First-principles data

At the HSE06 level, TlZnMoF6 in Imma, orthorhombic shows a computed E_gap of 3.2 eV.
According to HSE06, RbPb2F7 in Cmmm, orthorhombic has a computed E_gap of 0.0 eV.